First-principles data

| Formula | Symmetry | Method | Result |
|---|---|---|---|
| CuSe2 | Pnnm | PBEsol | electrical resistivity anisotropy ratio (max/min) 1.24; phonon-limited electrical resistivity at 300 K in the lowest-resistivity direction 23.38 uOhm cm; resistivity of a square wire of width 8 nm at 300 K 35.3 uOhm cm |
| LaRh2Ge2 | I4/mmm | PBEsol | electrical resistivity anisotropy ratio (max/min) 2.59; phonon-limited electrical resistivity at 300 K in the lowest-resistivity direction 14.89 uOhm cm; resistivity of a square wire of width 8 nm at 300 K 22.6 uOhm cm; electron momentum relaxation time at 300 K (Drude model) 12.3 fs; ħω_p (PBEsol) 3.96 eV; electron-phonon resistivity at 77 K in the Ziman approximation 4.21 uOhm cm |
| HfAg | P4/nmm | PBEsol | electrical resistivity anisotropy ratio (max/min) 1.36; phonon-limited electrical resistivity at 300 K in the lowest-resistivity direction 13.27 uOhm cm; resistivity of a square wire of width 8 nm at 300 K 27.1 uOhm cm; electron momentum relaxation time at 300 K (Drude model) 16.2 fs; ħω_p (PBEsol) 4.55 eV; electron-phonon resistivity at 77 K in the Ziman approximation 2.78 uOhm cm |
| SrGaN | P4/nmm | PBEsol | electrical resistivity anisotropy ratio (max/min) 3.69; phonon-limited electrical resistivity at 300 K in the lowest-resistivity direction 21.84 uOhm cm; resistivity of a square wire of width 8 nm at 300 K 37.9 uOhm cm; electron momentum relaxation time at 300 K (Drude model) 14.5 fs; ħω_p (PBEsol) 3.42 eV; electron-phonon resistivity at 77 K in the Ziman approximation 5.33 uOhm cm |
| Ni3Hg2S2 | R-3m | PBEsol | electrical resistivity anisotropy ratio (max/min) 2.36; phonon-limited electrical resistivity at 300 K in the lowest-resistivity direction 15.99 uOhm cm; resistivity of a square wire of width 8 nm at 300 K 31.9 uOhm cm; electron momentum relaxation time at 300 K (Drude model) 20.4 fs; ħω_p (PBEsol) 3.48 eV; electron-phonon resistivity at 77 K in the Ziman approximation 3.29 uOhm cm |
| HfTi3As2 | I4mm | PBEsol | electrical resistivity anisotropy ratio (max/min) 3.40; phonon-limited electrical resistivity at 300 K in the lowest-resistivity direction 15.27 uOhm cm; resistivity of a square wire of width 8 nm at 300 K 29.7 uOhm cm |